Calculated properties

C15H12O2S (space group P-1)
functional: r2SCAN+rVV10
44 component of the elastic stiffness tensor in Voigt notation: 6.7 GPa
55 component of the elastic stiffness tensor in Voigt notation: 7.9 GPa
66 component of the elastic stiffness tensor in Voigt notation: 7.1 GPa
14 component of the elastic stiffness tensor in Voigt notation: 0.0 GPa
15 component of the elastic stiffness tensor in Voigt notation: -4.8 GPa
16 component of the elastic stiffness tensor in Voigt notation: 1.6 GPa

KNdPdO3 (space group C2/m)
functional: r2SCAN meta-GGA
46 component of the elastic stiffness tensor in Voigt notation: 2.7 GPa

C12H19N5O2 (space group P-1)
functional: r2SCAN+rVV10
45 component of the elastic stiffness tensor in Voigt notation: -0.4 GPa
46 component of the elastic stiffness tensor in Voigt notation: 5.5 GPa
56 component of the elastic stiffness tensor in Voigt notation: -1.2 GPa

PbAl(OH)2F3 (space group P-1)
functional: r2SCAN+rVV10
11 component of the elastic stiffness tensor in Voigt notation: 152 GPa
12 component of the elastic stiffness tensor in Voigt notation: 39.2 GPa
13 component of the elastic stiffness tensor in Voigt notation: 45.3 GPa
22 component of the elastic stiffness tensor in Voigt notation: 64.8 GPa
23 component of the elastic stiffness tensor in Voigt notation: 37.6 GPa
33 component of the elastic stiffness tensor in Voigt notation: 129 GPa

ZrRh2Zn (space group Fm-3m)
functional: r2SCAN meta-GGA
11 component of the elastic stiffness tensor in Voigt notation: 263 GPa
12 component of the elastic stiffness tensor in Voigt notation: 156 GPa
44 component of the elastic stiffness tensor in Voigt notation: 88.7 GPa

Cd4BeTe5 (space group I-4)
functional: r2SCAN+rVV10
16 component of the elastic stiffness tensor in Voigt notation: 6.2 GPa

NiCuGa (space group Cm)
functional: r2SCAN meta-GGA
46 component of the elastic stiffness tensor in Voigt notation: -36.6 GPa

Y4ScAg5 (space group P4/mmm)
functional: r2SCAN meta-GGA
11 component of the elastic stiffness tensor in Voigt notation: 107 GPa
12 component of the elastic stiffness tensor in Voigt notation: 58.9 GPa
13 component of the elastic stiffness tensor in Voigt notation: 58.1 GPa
33 component of the elastic stiffness tensor in Voigt notation: 111 GPa
44 component of the elastic stiffness tensor in Voigt notation: 34.8 GPa
66 component of the elastic stiffness tensor in Voigt notation: 36.8 GPa